{"formula": "Lu6Ge4O17", "sg": "P2/c, no. 13", "xc": "DFT-HSE06", "calculated E_g [eV]": 5.38}
{"formula": "ScNi2In", "sg": "Fm-3m", "xc": "DFT-r2SCAN", "formation energy from the elements [eV/atom]": -0.46}
{"formula": "Zr4AlGe7", "sg": "I-4m2, no. 119", "xc": "DFT-r2SCAN", "cell volume per atom [A^3/atom]": 18.1}
{"formula": "Zr3Ga2", "sg": "P4/mbm", "case": "(310) surface", "xc": "DFT-r2SCAN", "γ_surf [J m⁻²]": 1.89}
{"formula": "DyClF2", "sg": "Cmcm, no. 63", "case": "(010) surface plane", "xc": "HSE06, as a correction to r²SCAN+rVV10", "remark": "4f levels left out", "HSE06 depth of the valence band maximum below the vacuum level [eV]": 8.92, "electron affinity χ of the lowest-energy surface calculated with HSE06 [eV]": 2.29}
{"formula": "Cs2Sn2ICl5", "sg": "Amm2", "case": "Na on Sn's site", "xc": "the study of a defect (r²SCAN+rVV10, against HSE06's band edges)", "mid-gap defect formation energy in the most favourable chemical-potential limit [eV]": -0.75, "mid-gap defect formation energy minimised over sites and allowed chemical potentials [eV]": -0.75}
{"formula": "AuSb7Te16F48", "sg": "P1", "xc": "r²SCAN+rVV10", "modulus of rigidity (G) [GPa]": 9, "elastic modulus [GPa]": 23}
{"formula": "ThRhAl", "sg": "P-62m, no. 189", "xc": "DFT-r2SCAN", "crystal density [g/cm^3]": 9.75, "decomposition energy ΔE_d (compound minus competing phases) [meV atom⁻¹]": -63, "cohesive energy of the solid [eV/atom]": 5.93, "total DOS at the Fermi energy [per eV per atom]": 0.55}